{"formula": "ditantalum carbide (Ta₂C)", "sg": "P3̄m1", "case": "B bound to the Ta vacancy", "xc": "PBEsol on rescaled r²SCAN geometries", "remark": "not checked against measurements", "log10 of the vacancy concentration per host atom required to trap 50% of the B at 100 °C": -18.1, "log10 of the vacancy concentration per host atom required to trap 50% of the B at 400 °C": -10.5, "log10 of the vacancy concentration per host atom required to trap 50% of the B at 800 °C": -7.0}
{"formula": "Ti₂CN", "sg": "I4₁/amd", "case": "B bound to the N vacancy", "xc": "r²SCAN+rVV10 on rescaled r²SCAN geometries", "remark": "not checked against measurements", "log10 of the vacancy concentration per host atom required to trap 50% of the B at 100 °C": -53.5, "log10 of the vacancy concentration per host atom required to trap 50% of the B at 400 °C": -29.8, "log10 of the vacancy concentration per host atom required to trap 50% of the B at 800 °C": -18.9}
{"formula": "V2AlC", "sg": "P63/mmc", "case": "B trapped at a vacancy of C", "xc": "r²SCAN+rVV10 on rescaled r²SCAN geometries", "remark": "not checked against measurements", "log10 of the vacancy concentration per host atom required to trap 50% of the B at 100 °C": -49.8, "log10 of the vacancy concentration per host atom required to trap 50% of the B at 400 °C": -27.5, "log10 of the vacancy concentration per host atom required to trap 50% of the B at 800 °C": -17.1}
{"formula": "TiSi2", "sg": "Cmcm", "case": "B trapped at a vacancy of Ti", "xc": "PBEsol on rescaled r²SCAN geometries", "remark": "not checked against measurements", "log10 of the vacancy concentration per host atom required to trap 50% of the B at 100 °C": -14.8, "log10 of the vacancy concentration per host atom required to trap 50% of the B at 400 °C": -8.9, "log10 of the vacancy concentration per host atom required to trap 50% of the B at 800 °C": -6.1}